[PBEsol+D3] ice XI (H2O) (remark: doubtful: it includes the strain energy of another functional's geometry): ΔE relative to I41/amd = -6.34 meV atom⁻¹